Formula	Theory	Remark	Result
gas-phase abstraction from Nb(CH₃O)₅ by atomic oxygen to form Nb(CH₃O)₄(HCHO) and OH	transition-state theory with Eckart tunneling on ωB97M-V//ωB97X-D3(BJ)	not checked against measurements; overstated, as the saddle lies below the reactants	log₁₀ reaction probability per collision (100 °C, high-pressure limit) -0.5; log₁₀ reaction probability per collision (200 °C, high-pressure limit) -1.1; log₁₀ reaction probability per collision (300 °C, high-pressure limit) -1.6; log₁₀ reaction probability per collision (400 °C, high-pressure limit) -1.8
vapor-phase ligand metathesis of SiHCl₃ with SiH₄ giving SiH₂Cl₂ and SiH₃Cl	transition-state theory with Eckart tunneling on ωB97M-V//ωB97X-D3(BJ)	not checked against measurements	log₁₀ reaction probability per collision (100 °C, high-pressure limit) -30.3; log₁₀ reaction probability per collision (200 °C, high-pressure limit) -24.6; log₁₀ reaction probability per collision (300 °C, high-pressure limit) -20.9; log₁₀ reaction probability per collision (400 °C, high-pressure limit) -18.3
gas-phase ligand exchange Ti(N(CH3)2)3Cp + Zn(C2H5)2 → Ti(N(CH3)2)2(C2H5)Cp + Zn(N(CH3)2)(C2H5)	transition-state theory with Eckart tunneling on ωB97M-V//ωB97X-D3(BJ)	not checked against measurements; part of the path wasn't followed, so the barrier may be higher	log₁₀ reaction probability per collision (100 °C, high-pressure limit) -18.7; log₁₀ reaction probability per collision (200 °C, high-pressure limit) -16.5; log₁₀ reaction probability per collision (300 °C, high-pressure limit) -15.0; log₁₀ reaction probability per collision (400 °C, high-pressure limit) -13.9
homogeneous gas reaction in which CoCl₂ oxidatively adds CH₃OH to afford CoH(CH₃O)Cl₂	transition-state theory with Eckart tunneling on ωB97M-V//ωB97X-D3(BJ)	this method missed its lab check on rates; needs a change of spin, so may be far slower; may be far slower at low pressure; a path in another spin may be far faster	log10 of the reaction probability per collision (100 °C, doublet path, high-pressure limit) -41.7; log10 of the reaction probability per collision (200 °C, doublet path, high-pressure limit) -33.8; log10 of the reaction probability per collision (300 °C, doublet path, high-pressure limit) -28.6; log10 of the reaction probability per collision (400 °C, doublet path, high-pressure limit) -24.9
gas-phase ligand exchange NiCp(NO) + AlH3 → NiH(NO) + AlH2Cp	transition-state theory with Eckart tunneling on ωB97M-V//ωB97X-D3(BJ)	not checked against measurements; in ωB97M-V at 300 °C it's limited by the products' separation, so only an upper bound; spin-contaminated; overstated, as the saddle lies below the reactants	log₁₀ reaction probability per collision (100 °C, high-pressure limit) -13.9; log₁₀ reaction probability per collision (200 °C, high-pressure limit) -10.3; log₁₀ reaction probability per collision (300 °C, high-pressure limit) -8.0; log₁₀ reaction probability per collision (400 °C, high-pressure limit) -6.4
protonolysis reaction Ta(CH₃)₃(NH₂)Cl(g) + NH₃(g) → Ta(CH₃)₃(NH₂)₂(g) + HCl(g)	transition-state theory with Eckart tunneling on ωB97M-V//ωB97X-D3(BJ)	this method missed its lab check on rates; a lower saddle may exist	log₁₀ reaction probability per collision (100 °C, high-pressure limit) -14.1; log₁₀ reaction probability per collision (200 °C, high-pressure limit) -12.1; log₁₀ reaction probability per collision (300 °C, high-pressure limit) -10.8; log₁₀ reaction probability per collision (400 °C, high-pressure limit) -9.8
protonolysis reaction Pt(CH₃)₂(CO)₂(g) + CH₃OH(g) → Pt(CH₃O)(CH₃)(CO)₂(g) + CH₄(g)	transition-state theory with Eckart tunneling on ωB97M-V//ωB97X-D3(BJ)	this method missed its lab check on rates	log₁₀ reaction probability per collision (100 °C, high-pressure limit) -28.3; log₁₀ reaction probability per collision (200 °C, high-pressure limit) -23.6; log₁₀ reaction probability per collision (300 °C, high-pressure limit) -20.5; log₁₀ reaction probability per collision (400 °C, high-pressure limit) -18.2
the gas-phase protolysis ScCp3 + N2H4 → Sc(NH2NH)Cp2 + CpH	transition-state theory with Eckart tunneling on ωB97M-V//ωB97X-D3(BJ)	this method missed its lab check on rates	log₁₀ reaction probability per collision (100 °C, high-pressure limit) -6.1; log₁₀ reaction probability per collision (200 °C, high-pressure limit) -6.0; log₁₀ reaction probability per collision (300 °C, high-pressure limit) -6.0; log₁₀ reaction probability per collision (400 °C, high-pressure limit) -5.9
protonolysis reaction Nb(CH₃O)Cl₄(g) + CH₃OH(g) → Nb(CH₃O)₂Cl₃(g) + HCl(g)	transition-state theory with Eckart tunneling on ωB97M-V//ωB97X-D3(BJ)	this method missed its lab check on rates; overstated, as the saddle lies below the reactants	log₁₀ reaction probability per collision (100 °C, high-pressure limit) -4.4; log₁₀ reaction probability per collision (200 °C, high-pressure limit) -4.6; log₁₀ reaction probability per collision (300 °C, high-pressure limit) -4.8; log₁₀ reaction probability per collision (400 °C, high-pressure limit) -4.8
protonolysis reaction GeCl₄(g) + CH₃C(O)OH(g) → GeCl₃OC(CH₃)(O)(g) + HCl(g)	transition-state theory with Eckart tunneling on ωB97M-V//ωB97X-D3(BJ)	this method missed its lab check on rates	log₁₀ reaction probability per collision (100 °C, high-pressure limit) -13.8; log₁₀ reaction probability per collision (200 °C, high-pressure limit) -12.0; log₁₀ reaction probability per collision (300 °C, high-pressure limit) -10.9; log₁₀ reaction probability per collision (400 °C, high-pressure limit) -10.0
homogeneous gas reaction in which RhCl(CO)₂ oxidatively adds GeH₄ to afford RhH(GeH₃)Cl(CO)₂	transition-state theory with Eckart tunneling on ωB97M-V//ωB97X-D3(BJ)	this method missed its lab check on rates; in ωB97M-V at 300 °C it's limited by collisions, so only an upper bound; overstated, as the saddle lies below the reactants; may be far slower at low pressure	log₁₀ reaction probability per collision (100 °C, high-pressure limit) 0.0; log₁₀ reaction probability per collision (200 °C, high-pressure limit) 0.0; log₁₀ reaction probability per collision (300 °C, high-pressure limit) 0.0; log₁₀ reaction probability per collision (400 °C, high-pressure limit) 0.0
the gas-phase ligand exchange MoO2Cl2 + GeH4 → MoH(O)2Cl + GeH3Cl	transition-state theory with Eckart tunneling on ωB97M-V//ωB97X-D3(BJ)	not checked against measurements	log₁₀ reaction probability per collision (100 °C, high-pressure limit) -21.0; log₁₀ reaction probability per collision (200 °C, high-pressure limit) -17.4; log₁₀ reaction probability per collision (300 °C, high-pressure limit) -15.0; log₁₀ reaction probability per collision (400 °C, high-pressure limit) -13.4